Within LAK on r²SCAN geometries, a Ga atom (bonded to 4 O; to 5 O without the defect; 2.37 Å from the defect) at interstitial H (charge -1; as H on metal; nearest metals Zn at 1.6 Å, Ga at 2.4 Å, Ga at 2.6 Å, Zn at 3.3 Å and Zn at 3.4 Å) in amorphous InGaZnO4 (cooled at 270 K/ps) (remark: such values missed their lab check; a learned potential made the glass; usually not the lowest form at this charge; includes a lasting rearrangement of the glass) is found to have a quadrupole coupling C_Q of ⁷¹Ga of -20.6 MHz.